DFT results

compound; space group; theory; result
NaAcOSe; P4/nmm; r²SCAN; "Ac–O nearest-neighbor distance 2.48 Å; Na–Se nearest-neighbor distance 2.85 Å"
Na₃CrNp₂S₆; C2/m; r²SCAN; "Cr–S nearest-neighbor distance 2.51 Å; Np–S nearest-neighbor distance 2.77 Å; Na–S nearest-neighbor distance 2.84 Å"
Li₂GeTeO₆; R3; r²SCAN; "Ge–O nearest-neighbor distance 1.88 Å; Te–O nearest-neighbor distance 1.92 Å; Li–O nearest-neighbor distance 2.01 Å"
Ca₂PtGa₆; P-3m1; r²SCAN; "Pt–Ga nearest-neighbor distance 2.62 Å; Ca–Ga nearest-neighbor distance 3.11 Å"
PdPt4Au; P4/mmm; r²SCAN; "Pd–Pt nearest-neighbor distance 2.77 Å; nearest-neighbour Pt–Pt distance 2.78 Å; nearest-neighbour Au–Au distance 2.79 Å"
MgMn₅Ti(PO₄)₆; P1; r2SCAN+U; "P–O nearest-neighbor distance 1.49 Å; Ti–O nearest-neighbor distance 1.83 Å; Mn–O nearest-neighbor distance 1.86 Å; Mg–O nearest-neighbor distance 2.06 Å"
KBiMo2O8; P-3m1; r²SCAN; "Mo–O nearest-neighbor distance 1.72 Å; Bi–O nearest-neighbor distance 2.32 Å; K–O nearest-neighbor distance 2.86 Å"
La₃Cu₂In₃; C2/m; r²SCAN; "Cu–In nearest-neighbor distance 2.70 Å; La–Cu nearest-neighbor distance 2.87 Å; La–In nearest-neighbor distance 3.38 Å"
Hf₃Co₅B₂; P4/mbm; r²SCAN; "Co–B nearest-neighbor distance 2.11 Å; Hf–B nearest-neighbor distance 2.62 Å; Hf–Co nearest-neighbor distance 2.63 Å"
orthorhombic YbCoO₃; -; r2SCAN+U; "Co–O nearest-neighbor distance 1.91 Å; Yb–O nearest-neighbor distance 2.19 Å"
Ir₅Pt; Cmmm; r²SCAN; "nearest-neighbour Ir–Ir distance 2.66 Å; Ir–Pt nearest-neighbor distance 2.73 Å"
PtAsTe; P213; r²SCAN; "Pt–As nearest-neighbor distance 2.56 Å; As–Te nearest-neighbor distance 2.69 Å"